At the r2SCAN+rVV10 level, the reaction MoCl5 → MoCl4* + Cl* on hydroxylated (0001) surface of hexagonal La2O3 with 10.0 OH groups per nm² (surface cell area 1.20 nm²) (remark: other bonds change too; the slab has a lower form; the surface has many forms, and lower ones may exist) shows a Bader charge of the reacting La atom at the transition state of 2.13 e, a Bader charge of the reacting O atom at the transition state of -0.96 e, a Bader charge of the reacting Mo atom at the transition state of 2.22 e and a Bader charge of the reacting Cl atom at the transition state of -0.77 e.